Simulation summary

Calculations on a surface Rh atom (bonded to 9 Rh, and to Ga of the adsorbate; level with the adsorbate-free surface's top heavy atom; one of 2 alike) beside reacted GaEt3 (split into C2H5Ga (on Rh) and 2 × C2H5 (on Rh)) on clean (111) surface of rhodium (adsorbed at a surface density of 1.01 × 10¹⁴ per cm²) with r²SCAN ΔSCF on r²SCAN+rVV10 geometries (remark: its lab check passed, but had no case like this; other products may be lower) yield a core-level Rh 3d5/2 binding energy (from the Fermi level, calibrated to one measured line) of 306.88 eV, a core-level Rh 3d5/2 binding-energy shift (relative to the substrate's own line) of -0.34 eV, an initial-state part of the Rh 3d5/2 shift (relative to the substrate's own line) of -0.48 eV and a final-state (screening) part of the Rh 3d5/2 shift (relative to the substrate's own line) of 0.14 eV.